Simulation summary

## zinc telluride (ZnTe), +1.6% biaxial strain in the (001) plane, other dimensions held
PBEsol results
mean distance to the nearest neighbour: 2.654 Å
shortest distance from Te to its first shell of neighbours: 2.654 Å
longest distance from Te to its first shell of neighbours: 2.654 Å

## TaMo₂C₂N (P3̄m1), on the lattice of Hf2TaC2N
PBEsol results
mean distance to the nearest neighbour: 2.230 Å
mean distance from the Mo site to its 6 nearest neighbours: 2.257 Å

## Al3AsSb2 (P3m1), +3% uniaxial strain along [0001], other dimensions held
PBEsol results
mean distance to the nearest neighbour: 2.591 Å
shortest distance from Al to its first shell of neighbours: 2.511 Å
longest distance from Al to its first shell of neighbours: 2.719 Å

## HfPd2Si2 (I4/mmm), on the lattice of HfNi2Si2
PBEsol results
mean distance to the nearest neighbour: 2.324 Å
mean distance from the Pd site to its 4 nearest neighbours: 2.295 Å

## MgGeN2 (P3m1), +3% biaxial strain in the (0001) plane, other dimensions held
PBEsol results
mean distance to the nearest neighbour: 1.904 Å
shortest distance from Mg to its first shell of neighbours: 2.028 Å
longest distance from Mg to its first shell of neighbours: 2.184 Å

## MoNbCSi (P3m1), on the lattice of WMoCSi
PBEsol results
mean distance to the nearest neighbour: 2.255 Å
mean distance from the Nb site to its 3 nearest neighbours: 2.228 Å

## LiAl (Fd-3m), on the lattice of LiZn
PBEsol results
mean distance to the nearest neighbour: 2.622 Å
mean distance from the Al site to its 8 nearest neighbours: 2.622 Å

## Zn₂CaSb₂ (P3̄m1), -1.5% biaxial strain in the (0001) plane, other dimensions held
r²SCAN results
mean distance to the nearest neighbour: 2.764 Å
shortest distance from Zn to its first shell of neighbours: 2.662 Å
longest distance from Zn to its first shell of neighbours: 2.773 Å

## alpha-magnesium antimonide, -1.5% uniaxial strain along [11-20], other dimensions held
PBEsol results
mean distance to the nearest neighbour: 2.859 Å
shortest distance from Mg to its first shell of neighbours: 2.810 Å
longest distance from Mg to its first shell of neighbours: 3.224 Å

## B₂NP (Amm2), -4.5% uniaxial strain along [100], other dimensions held
PBE+D3(BJ) results
mean distance to the nearest neighbour: 1.534 Å
shortest distance from P to its first shell of neighbours: 1.813 Å
longest distance from P to its first shell of neighbours: 2.000 Å

## ordered Si₀.₅Ge₀.₂₅Sn₀.₂₅ (P4̄m2), -1.5% biaxial strain in the (001) plane, other dimensions held
r²SCAN results
mean distance to the nearest neighbour: 2.448 Å
shortest distance from Si to its first shell of neighbours: 2.416 Å
longest distance from Si to its first shell of neighbours: 2.545 Å

## Zn2STe (P3m1), +3% biaxial strain in the (0001) plane, other dimensions held
PBEsol results
mean distance to the nearest neighbour: 2.440 Å
shortest distance from Te to its first shell of neighbours: 2.606 Å
longest distance from Te to its first shell of neighbours: 2.658 Å

## CuAl2 (P-3m1), on the lattice of NiAl2
PBEsol results
mean distance to the nearest neighbour: 2.498 Å
mean distance from the Cu site to its 6 nearest neighbours: 2.498 Å

## rock-salt NaBr (Fm-3m), +2% uniaxial strain along [001], other dimensions held
r²SCAN results
mean distance to the nearest neighbour: 2.966 Å
shortest distance from Na to its first shell of neighbours: 2.966 Å
longest distance from Na to its first shell of neighbours: 3.025 Å

## D022 titanium trialuminide, +1.6% uniaxial strain along [001], other dimensions held
PBEsol results
mean distance to the nearest neighbour: 2.698 Å
shortest distance from Ti to its first shell of neighbours: 2.698 Å
longest distance from Ti to its first shell of neighbours: 2.892 Å

## GaBAs₂ (P4̄m2), +2% biaxial strain in the (001) plane, other dimensions held
PBEsol results
mean distance to the nearest neighbour: 2.245 Å
shortest distance from B to its first shell of neighbours: 2.185 Å
longest distance from B to its first shell of neighbours: 2.185 Å

## merenskyite (palladium ditelluride), -4.5% uniaxial strain along [11-20], other dimensions held
PBEsol results
mean distance to the nearest neighbour: 2.672 Å
shortest distance from Te to its first shell of neighbours: 2.672 Å
longest distance from Te to its first shell of neighbours: 2.673 Å

## InCuAu (F4̄3m), on the lattice of AuAgIn
r²SCAN results
mean distance to the nearest neighbour: 2.785 Å
mean distance from the Cu site to its 4 nearest neighbours: 2.785 Å

## AgRh₃ (P4/mmm)
PBEsol results
mean distance to the nearest neighbour: 2.653 Å
lattice constant a: 2.705 Å
lattice constant c: 7.809 Å
mean distance from the Rh site to its 12 nearest neighbours: 2.703 Å

## beta-magnesium silicide, +2.4% uniaxial strain along [111], other dimensions held
r²SCAN results
mean distance to the nearest neighbour: 2.749 Å
shortest distance from Mg to its first shell of neighbours: 2.749 Å
longest distance from Mg to its first shell of neighbours: 2.802 Å

## ScBaGeH (P3m1), on the lattice of BaAlGeH
PBEsol results
mean distance to the nearest neighbour: 2.261 Å
mean distance from the Sc site to its first shell of neighbours: 1.983 Å

## dimolybdenum nitride (Mo₂N) (P4₂/mnm), on the lattice of Ti2N
r²SCAN results
mean distance to the nearest neighbour: 1.999 Å
mean distance from the Mo site to its 3 nearest neighbours: 2.085 Å

## TiZrMoN₃ (I4mm), on the lattice of HfZrTiN3
PBEsol results
mean distance to the nearest neighbour: 2.128 Å
mean distance from the Mo site to its 6 nearest neighbours: 2.230 Å

## KTO (KTaO₃) (Pm3̄m), -4.5% uniaxial strain along [001], other dimensions held
r²SCAN results
mean distance to the nearest neighbour: 2.115 Å
shortest distance from O to its first shell of neighbours: 1.908 Å
longest distance from O to its first shell of neighbours: 1.998 Å